DFT results

r2SCAN+rVV10 run on freestanding Hf₀.₅Zr₀.₅O₂ membrane with (1̄11) faces and 8 cation layers, derived from the monoclinic P21/c polymorph, Hf planes alternating with Zr planes, H₂O coverage: 4 per 44 Å² cell on each face (remark: not checked against measurements; some molecules are loosely bound and turn easily; sensitive to the arrangement of H; the k-mesh can miss a band edge) finished: EA (bulk band edge, higher-vacuum-level surface) = 1.30 eV, electron affinity χ of the lower-E_vac face, referenced to the bulk conduction band minimum = 1.26 eV
r2SCAN+rVV10 run on unsupported 6-cation-layer HfO₂ (001) slab cleaved from the centrosymmetric orthorhombic Pbcn phase, indexed in a 4.9 × 5.7 × 5.2 Å basis, double-sided H₂O adsorption, 2 per side per 28 Å² cell (remark: not checked against measurements; sensitive to the arrangement of H; the k-mesh can miss a band edge) finished: electron affinity E_vac − E_C (bulk E_C, avg. of both faces) = 1.74 eV
r2SCAN+rVV10 run on freestanding ZrO₂ membrane with (010) faces and 6 cation layers, derived from the monoclinic P21/c polymorph, both in-plane lattice parameters strained by -3%, bare faces (remark: not checked against measurements; the k-mesh can miss a band edge) finished: electron affinity E_vac − E_C (bulk E_C, avg. of both faces) = 4.01 eV